Computed values

HfSSe (space group P2, no. 3) | HSE06+D3(BJ) | calculated bandgap: 2.08 eV
MgVF6 (space group Cm, no. 8) | r2SCAN meta-GGA (remark: doubtful) | effective mass of electrons: 6.77 m_0
AgCu3Au3 (space group I4mm, no. 107) | EAM (force field) | lowest q = 0 optical phonon frequency ν_opt (minus sign if imaginary): 46.83 cm^-1
K2TeO2F4 (space group I4/m, no. 87) | HSE06 hybrid DFT | average volume per atom: 17.8 Å³/atom
Ti3Ni2Ga3 (space group P-62m, no. 189) | DFT (PBEsol) | electronic density of states near the Fermi level (within about 0.2 eV): 0.792 states/eV per atom
Au3Li7 (space group C2/m, no. 12) | HISS | average volume per atom: 15.7 Å³/atom
HfTiF6 (space group Fm-3m) | DFT (PBEsol) (remark: doubtful: the cell is unstable against strain in DFT) | GH: 31.22 GPa | Young's modulus E in the Hill approximation: 83.68 GPa | elastic stiffness constant C11: 223.6 GPa | elastic stiffness constant C12: 19.02 GPa | elastic stiffness constant C44: 9.94 GPa | Poisson's ratio (Hill): 0.340
TaPd (space group P4/nmm, no. 129), +1% uniaxial strain along [100] | EAM (force field) | average volume per atom: 17.2 Å³/atom
CeAs5 (space group P21/m, no. 11) | DFT (PBEsol) | min. Ce–1NN distance: 2.898 Å | longest center-to-vertex distance in the Ce coordination polyhedron: 3.240 Å
LuAgS2 (space group I41md, no. 109) | PBEsol+D3(BJ) | orientationally averaged effective hole mass (harmonic average): 0.557 m_0
SrWAs3 (space group C2/m, no. 12) | HSE06 hybrid DFT | calculated bandgap: 0.00 eV
ZrP2O6Cl2 (space group P-3m1, no. 164) | HSE06+D3(BJ) | calculated bandgap: 5.75 eV
Ge2SnS2Te (space group P-3m1, no. 164) | DFT (PBEsol) | formation energy from the elements: -0.25 eV atom⁻¹
Ir5Ag (space group P4/mmm, no. 123), on the lattice of Ir5Cu | HSE06 hybrid DFT | electronic density of states near the Fermi level (within about 0.2 eV): 0.642 states/eV per atom
CaGa4O7 (space group C2/c, no. 15) | r2SCAN meta-GGA | calculated smallest direct gap: 3.248 eV
Zr12In2SnBi (space group Fm-3, no. 202) | PET-MAD-S 1.6 (machine-learned potential) | longitudinal sound velocity vl (polycrystalline): 4.552 km s⁻¹ | transverse elastic wave velocity in the polycrystal: 2.499 km s⁻¹ | θD^el: 292.8 K